Simulation summary

Compound & Space group & System & Method & Remark & Result \\
\hline
Sn$_{5}$Ge$_{4}$Si$_{3}$ & Cm & neutral Si$_{Sn}$ (next to 1 Ge, 1 Si and 2 Sn), relative to the pure elements, supercell of 36 atoms & PET-OMat-S (machine-learned potential) & - & formation energy -0.25 eV \\
yttrium indium aluminum nitride (YInAlN$_{3}$) & P2$_{1}$ & neutral Al$_{Y}$, relative to the pure elements, supercell of 36 atoms & DFT (LDA) & doubtful: it includes the strain energy of another functional's geometry & formation energy 1.51 eV \\
SrSiO$_{3}$ & Pm$\bar{3}$m & Se$_{O}$, 1 in every 24 substituted & MS1 & doubtful: it includes the strain energy of another functional's geometry & substitution energy 6.61 eV \\
rubidium silver iodide (RbAgI$_{2}$) & I$\bar{4}$m2 & (100) slab, 9.0 Å thick film & TM & doubtful: it includes the strain energy of another functional's geometry & surface energy 0.20 J/m² \\